compound	space group	experiment	functional	remark	result
PrRhIn	P-62m	-	r2SCAN	-	atomic volume 22.8 Å³/atom
Ba2SnSbSe5	Cmc21	-	r²SCAN+rVV10	-	crystallographic density D_x 5.52 g cm⁻³
Hg3Se2S	Cc	-	r²SCAN+rVV10	-	46 component of the elastic stiffness tensor in Voigt notation -6.4 GPa
GdCrVO6	Cc	-	r²SCAN+U shifted to the HSE06 gap	-	refractive index n for 589 nm light polarised at 10° to the c axis 2.35; index of refraction along b at a wavelength of 589 nm 2.52; refractive index at 589 nm for light polarized almost perpendicular to the bc plane 2.68
Ba2Pd5B4	C2/m	-	r2SCAN	-	CIELAB lightness L* 72; a* value 1; b* (CIELAB color) -3; chroma C* 3
FrCaAsO4	P21/m	-	r2SCAN	-	arsenic electric field gradient (V_zz) 3.12 ×10²¹ V/m²; η_Q(As) 0.62; absolute value of eQV_zz/h at the arsenic nucleus 23.5 MHz; highest-frequency As NQR line 12.5 MHz
NaSrTaS4	P21/m	-	HSE06	-	computed energy band gap 3.17 eV
Sr2PuCl8	C2/m	-	r²SCAN+rVV10	-	electron DOS effective mass 13 m₀; effective density of states in the conduction band at 300 K 1.2e+21 cm⁻³; energy separation to the next conduction band of the same spin 0.34 eV; energy of the opposite-spin conduction band minimum above the CBM 1.01 eV; hole effective mass m_h* 2.4 m₀; hole DOS mass m_dh 1.7 m₀
IrSb3	Im-3	-	r2SCAN	-	mean atoms-in-molecules (AIM) basin volume for Ir 22.8 Å³; mean atoms-in-molecules (AIM) basin volume for Sb 25.9 Å³
SrMgH4	Cmc21	-	r2SCAN	-	incompressibility 40 GPa
BiC3N3H6S6	P-1	-	r²SCAN+rVV10	-	n(N 2p) per atom summed over filled states 3.9; occupied N 2p band center relative to the valence band maximum -6.40 eV; n(H 1s) per atom summed over filled states 0.5; occupied H 1s band center relative to the valence band maximum -8.23 eV; n(S 3p) per atom summed over filled states 4.3; occupied S 3p band center relative to the valence band maximum -1.97 eV
LaNbB4	P6/mmm	-	r2SCAN	-	R(450 nm) 57 %; R(550 nm) 53 %; R(633 nm) 55 %; R(650 nm) 55 %
Rh2Ir2Cu	P-3m1	-	r2SCAN	-	atomic volume 13.6 Å³/atom
Sr2Zn4InSi3	P-4m2	-	r2SCAN	metallic, and in good metals electrons carry most of the heat	B/G 1.70; compressional wave velocity 4.74 km/s; shear sound velocity 2.72 km/s; Debye velocity 3.02 km/s; Debye temp. 331 K; minimum lattice thermal conductivity 0.77 W/mK
PdAs2	C2/c	PdAs2 (pyrite, Pa-3): density = 7.935 g/cm³ (298 K)	r2SCAN	-	energy above the ground-state hull 14 meV atom⁻¹; cohesive energy per atom 3.61 eV per atom; crystallographic density D_x 7.12 g cm⁻³
Sc4PS3	I4/mmm	-	r2SCAN	-	shortest Sc–P bond length 2.54 Å; shortest Sc–S bond length 2.62 Å
LaIrPdSn2	P21/m	-	r2SCAN	-	ħω_p (intraband, unscreened) 4.16 eV; smallest principal value of unscreened ħω_p 2.74 eV; lowest plasmon excitation energy 13.61 eV; localized surface plasmon resonance quality factor −ε_1/ε_2 at 633 nm 0.29; absorptance averaged over the solar spectrum in the opaque limit 42 %; light transmittance τ_v of a 10 nm layer 40 %
Ba3ZnSi2	P21/c	-	r²SCAN shifted to the HSE06 gap	-	refractive index along a* (λ = 589 nm) 3.58; index of refraction along b at a wavelength of 589 nm 3.52; index of refraction along c at a wavelength of 589 nm 3.58
Rb2HgNpCl6	R3	-	r²SCAN+U	-	magnetization M 0.30 μ_B/atom
CaPtSn3	I4mm	-	r2SCAN	-	electronic density of states N(E_F) with SO coupling 0.27 per eV per atom
NiIr3Ga4	I4/mmm	-	r2SCAN	-	interband imaginary permittivity ε″ at 0.5 eV 37; interband imaginary permittivity ε″ at 0.75 eV 21; interband imaginary permittivity ε″ at 1 eV 24; interband imaginary permittivity ε″ at 1.25 eV 20; interband imaginary permittivity ε″ at 1.5 eV 19; interband imaginary permittivity ε″ at 2 eV 17
ZnGeF4	P-1	-	r²SCAN+rVV10	-	hole effective mass at 7° from the normal to the ac plane 1.6 m₀; hole mass 9° off the bc-plane normal 3.2 m₀; m_h at 8° to [001] 9.9 m₀
LaAu2O4	I41/a	-	HSE06	-	computed energy band gap 1.87 eV
Tl3(B12H12)Cl	R-3m	-	r2SCAN	-	mean Bader effective charge Q_B of Tl 0.81 e; mean Bader effective charge Q_B of B 0.50 e; mean Bader effective charge Q_B of H -0.64 e; mean Bader effective charge Q_B of Cl -0.76 e
HgO	I4/mmm	-	r2SCAN	-	5d-projected local density of states at the Fermi level per eV per mercury atom 0.089; 2p-projected local density of states at the Fermi level per eV per oxygen atom 0.33
LaYMn2Si2C	Cm	-	r2SCAN	-	lanthanum electric field gradient (V_zz) -5.19 ×10²¹ V/m²; η_Q(La) 0.94; absolute value of eQV_zz/h at the lanthanum nucleus 25.9 MHz; highest-frequency La NQR line 5.01 MHz; yttrium electric field gradient (V_zz) -3.88 ×10²¹ V/m²; η_Q(Y) 0.64
La2PtZn2	C2/m	-	r2SCAN	-	mean Bader effective charge Q_B of La 1.38 e; mean Bader effective charge Q_B of Pt -1.60 e; mean Bader effective charge Q_B of Zn -0.58 e
In5GaSn	Imma	-	r2SCAN	-	ħω_p (intraband, unscreened) 6.44 eV; smallest principal value of unscreened ħω_p 5.76 eV; lowest plasmon excitation energy 11.55 eV; localized surface plasmon resonance quality factor −ε_1/ε_2 at 633 nm 2.3; absorptance averaged over the solar spectrum in the opaque limit 11 %; light transmittance τ_v of a 10 nm layer 14 %
Cu2ZrTe3	P21/m	-	r²SCAN+rVV10	-	zirconium electric field gradient (V_zz) -1.46 ×10²¹ V/m²; η_Q(Zr) 0.82; absolute value of eQV_zz/h at the zirconium nucleus 6.22 MHz; highest-frequency Zr NQR line 1.69 MHz
Sr2Cu5Si3	Ibam	-	r2SCAN	-	shortest Cu–Si bond length 2.39 Å; shortest Sr–Cu bond length 3.06 Å
Ca4ScTa3N8	R-3m	-	r2SCAN	-	ρλ along the worst axis 21.3 ×10⁻¹⁶ Ω m²
ScNi2Sn	P63/mmc	-	r2SCAN	-	interband imaginary permittivity ε″ at 0.5 eV 19; interband imaginary permittivity ε″ at 0.75 eV 9.6; interband imaginary permittivity ε″ at 1 eV 18; interband imaginary permittivity ε″ at 1.25 eV 24; interband imaginary permittivity ε″ at 1.5 eV 20; interband imaginary permittivity ε″ at 2 eV 18